compound & space group & case & functional & mean separation of the defect's sulfur atom from 3 neighbouring silicon atoms [angstrom] \\
\hline
4H-carborundum & P6$_3$mc & vacancy-sulfur pair (V$_\text{C}$–S$_\text{C}$), polytype 4H, total charge Q = +1, local symmetry Cs & HSE06 at r2SCAN's lattice & 2.157 \\